Computed values

We ran r2SCAN on ZrV₂O₇ (zirconium pyrovanadate) (Pa3̄) and found that its magnetic moment per atom is 0.00 Bohr magnetons per atom.

When Ba2AgBr3 (P21/m) is calculated with r2SCAN+rVV10, the elastic shear modulus is 10 GPa and the Young's modulus is 28 GPa.

When Ga2 O5 Si1 (Pnnm) is calculated with HSE06, the computed direct gap Eg^dir is 5.40 eV.

When a Ga8 Pd3 Tb3(100) slab (Cmcm) is calculated with r2SCAN, the surface energy is 1.28 J m⁻².

When LaNi5 (P6/mmm) is measured, the formation enthalpy is -159.1 kJ/mol (298 K, HCl solution calorimetry). We ran r2SCAN on CaCu5-type lanthanum pentanickel and found that its E_f is -0.23 eV/atom.

When TaAs (tantalum monoarsenide) (P6₃/mmc) is calculated with r2SCAN, the computed energy band gap is 0.00 eV.

When Ca3Ga2As2S2 (R-3m) is calculated with r2SCAN, the V/N is 23.0 Å³/atom.

We ran a fit to the RPA's screening (on r2SCAN's bands) on LaBiGa2O6 (Cmc21) and found that its range-separation parameter of the model dielectric function is 1.41 Å⁻¹.

When O11 V2 W2 (Pbam) is calculated with r2SCAN, the elastic shear modulus is 26 GPa and the Young's modulus is 62 GPa.

When Bi10 Se3 (R3̄m) is calculated with r2SCAN+rVV10, the B0 is 37 GPa.

When Li6WO6 (R-3) is calculated with PBEsol, the calculated density is 4.39 g/cm³.

We ran r2SCAN+rVV10 on β-KrF2 (P42/mnm) and found that its splitting between the lowest and next conduction bands at the conduction band minimum is 0.84 eV, its smallest energy separation to the next band among states near the valence band maximum is 0.74 eV, its hole effective mass in the lightest direction is 1.29 m0, its hole effective mass in the heaviest direction is 3.43 m0, its splitting between the spin-up and spin-down valence band maxima is 0.00 eV and its VB1–VB2 splitting at the VBM is 1.05 eV.

When the (110) surface of Cs3CaSn2Br9 (Pnma) is calculated with r2SCAN+rVV10 (remark: perhaps lowered by a distortion), the surface energy is 0.21 J m⁻².

When Ag2 As1 Cu1 Se4 (I4̄) is calculated with HSE06, the computed energy band gap is 0.41 eV.

We ran HSE06 on Al1 O6 Sm3 (Cmc2₁) (remark: 4f levels left out) and found that its computed direct gap Eg^dir is 5.99 eV.

When Ba2 Be1 F2 S2 (Ibam) is calculated with r2SCAN+rVV10, the V/N is 20.6 Å³/atom.

When Cu1 Ir7 O17 (P1̄) is calculated with r2SCAN, the magnetic moment per atom is 0.00 Bohr magnetons per atom.

We ran r2SCAN+D4 on Cl1 Lu1 Se1 (Pmmn) and found that its elastic shear modulus is 16 GPa and its Young's modulus is 41 GPa.

We ran r2SCAN on C3 Ta2 W2 (Pmc2₁) and found that its elastic shear modulus is 155 GPa and its Young's modulus is 402 GPa.

When Li2 O2 Zr5 (R3m) is calculated with r2SCAN, with faces that a learned potential relaxed and DFT didn't, the nanoparticle formation energy ΔEf at a size of 5 nm, using slab models relaxed only with a machine-learned interatomic potential is -1.097 eV/atom.

When N2 Th1 Zn1 (P3m1) is calculated with HSE06, the magnetic moment per atom is 0.00 Bohr magnetons per atom.

We ran r2SCAN on SrCr3O4 (Pm-3n) and found that its V/N is 11.9 Å³/atom.

We ran r2SCAN+rVV10 on CsY21Ni14Si14Cl14 (P-3) and found that its surface area fraction of the dominant form on the equilibrium crystal shape is 86 %, its flatness of the minimum-surface-energy crystal shape is 11.47, its elongation of the Wulff polyhedron is 1 and its Wadell sphericity of the Wulff polyhedron is 0.41.

When As1 Rh1 Sr1 (P2₁3) is calculated with r2SCAN, the B0 is 83 GPa.